First-principles data

Q: What does HSE06+D3 give for Ge2As2S6ClF in P-1?
A: The computed Eg^dir is 3.35 eV, the computed band gap including spin-orbit coupling is 3.33 eV, the density ρ is 3.21 g/cm^3 and the ΔE vs. competing phases is 34 meV/atom.

Task: estimate the DFT-r2SCAN result for Al2La2O (331) in Fd-3m.
Answer: surface formation energy 1.00 J/m²

Task: estimate the DFT-r2SCAN result for BeSiP2 in Cmmm.
Answer: E_form -0.36 eV/atom

Task: estimate the DFT-r2SCAN result for Ti2CO in I4_1/amd.
Answer: E_form -1.92 eV/atom

Q: What does r²SCAN+rVV10 give for Sc5SbTe5 in C2/m?
A: The computed band gap is 0.00 eV.

Task: estimate the band alignment (HSE06, as a correction to r²SCAN+rVV10) result for the (001) surface of GeNb2Mo2S8 in P21/c.
Answer: min(CBO, VBO) with respect to rutile TiO2 (HSE06) -3.40 eV, energy barrier for hole transfer from rutile-phase TiO2 calculated with HSE06 -3.40 eV and HSE06 conduction band offset at the most stable surface relative to rutile TiO2 1.31 eV

Task: estimate the DFT-r2SCAN result for Ga4ScY3O12 in Ia-3.
Answer: magnetic moment 0.00 μB/atom

Q: What does the study of a defect (r²SCAN, against HSE06's band edges, with one trapped carrier's self-interaction removed) give for calcium on the yttrium site (Ca_Y) in Mg4Y5La3Te4Se12 in Pm?
A: The defect formation energy E_f (EF at midgap, most favorable chemical potentials) is 0.40 eV.

Task: estimate the DFT-r2SCAN result for the (11-20) surface of ZnH(OH) in P3m1.
Answer: surface formation energy 0.38 J/m²

Q: What does r²SCAN+rVV10 give for LiCr4Tc(CO)20(C2HNF2)3(CN)F2 in P1?
A: The V/N is 13.2 Å³/atom.

Q: What does r²SCAN+rVV10 give for HfSc22EuTe12Se24 in Pmm2 (remark: the magnetic order is undecided)?
A: The magnetic moment is 0.12 μB/atom.

Q: What does DFT-HSE06 give for Ca2Si3O8 in P2_1/c?
A: The E_form is -3.02 eV/atom.

Task: estimate the DFT-r2SCAN result for Hf2Zr3Ge5 in Cmcm.
Answer: shear modulus μ 69 GPa and modulus of elasticity 177 GPa

Task: estimate the r²SCAN+rVV10 result for KHf3N4 in R-3m.
Answer: magnetic moment 0.00 μB/atom

Task: estimate the r²SCAN+rVV10 result for InLa3Se6 (021) in Cmc2_1.
Answer: surface formation energy 0.64 J/m²

Task: estimate the r²SCAN+rVV10 result for YBO3 (10-14) in R-3c.
Answer: E_vac − E_VBM 6.11 eV

Q: What does DFT-r2SCAN give for Pb4Au2Ca5 in Pbam?
A: The V/N is 27.3 Å³/atom.

Q: What does r²SCAN+rVV10 give for the (112) surface of Ag2CdSnS4 in I-4?
A: The surface formation energy is 0.64 J/m².

Q: What does DFT-HSE06 give for Ti8Ga8O27S in P1?
A: The E_form is -2.50 eV/atom.

Task: estimate the DFT-r2SCAN result for LiBS2 in I-42d.
Answer: ε∞ (r2SCAN) 5.10

Task: estimate the DFT-HSE06 result for CaCeV2O8 in I-4m2.
Answer: magnetic moment 0.00 μB/atom

Task: estimate the DFT-HSE06 result for SnCa6O8 in Fm-3m.
Answer: V/N 14.4 Å³/atom

Q: What does r²SCAN+rVV10 give for TeSe3 in P3_121?
A: The compression modulus is 22 GPa.

Q: What does DFT-r2SCAN give for V6CN in P-1?
A: The compression modulus is 236 GPa.